Simulation summary

At the r2SCAN meta-GGA level, Ba3SiO5 [P-43m] (remark: doubtful) shows a hole effective mass (harmonic mean over directions) of 1.036 m_e.
According to r2SCAN meta-GGA, orthorhombic TaNiB4 [No. 65] has a ΔE_f of -0.3 eV atom⁻¹.